With HISS, we obtain for Pt replacing Ga in InGaZnO₄ [P2/m, No. 10] (cation-ordered structure, total magnetic moment 1 μB for q = +2 and 0 μB for q = +1) (remark: such barriers missed their lab check, and real ones can be far lower) a classical capture barrier from the configuration-coordinate curves (electron capture at charge +2) of 0.97 eV, a Marcus capture barrier (electron capture at charge +2) of 1.16 eV, a classical capture barrier from the configuration-coordinate curves (hole capture at charge +1) of 0.02 eV and a Marcus capture barrier (hole capture at charge +1) of 0.03 eV.
With HISS, we obtain for Ga replacing Hf in HfZrO₄ [Pc, No. 7] (spin magnetic moments of 2 and 1 μB in charge states +1 and 0, respectively, metastable in charge state +1) (remark: the same atoms are lower as another defect; the host also self-traps holes; such barriers missed their lab check, and real ones can be far lower) a classical capture barrier from the configuration-coordinate curves (hole capture at charge 0) of 0.03 eV and a Marcus capture barrier (hole capture at charge 0) of 0.03 eV.
With DD-r2SCAN, we obtain for interstitial Ag in 4H-SiC [P63mc] (net spin 1 μB at charge 0 and 0 μB at charge -1, in a metastable form at charge 0) (remark: one charge is never the lowest (negative U); from an extrapolated curve; such barriers missed their lab check, and real ones can be far lower) a classical capture barrier from the configuration-coordinate curves (hole capture at charge -1) of 2.09 eV.
Calculations on S on O's site in monoclinic HfO2 [P21/c] (on the O site with 3 Hf neighbours at a mean 2.08 Å, net spin 1 μB at charge +1 and 0 μB at charge 0) with DD-r2SCAN (remark: it has rearranged away from the named sites; one charge is never the lowest (negative U); such barriers missed their lab check, and real ones can be far lower) yield a classical capture barrier from the configuration-coordinate curves (electron capture at charge +1) of 1.44 eV and a Marcus capture barrier (electron capture at charge +1) of 2.16 eV.